Within transition-state theory on r2SCAN+rVV10, the reaction O-H* + Ru(EtCp)2 → O-Ru(EtCp)* + EtCpH (Ru(EtCp)2 = bis(ethylcyclopentadienyl)ruthenium) at a full inhibitor layer of (dimethylamino)trimethylsilane (bound by SiMe3(NMe2) + H* → SiC3H9* + C2H7N; 2.5 per nm²), less one molecule per cell, on (101) surface of α-cristobalite SiO<sub>2</sub> with 4.9 single Si-OH groups per nm² (1.63 nm² cell, gas at 10 Pa) (remark: not checked against measurements; the separated products may be too high; with estimated vibrations) is found to have a log10 of the attempt frequency for desorption of the volatile product in s⁻¹ at 250 °C of 20.5 and a log10 of the first-order rate constant for desorption of the gaseous product in s⁻¹ at 250 °C of 9.4.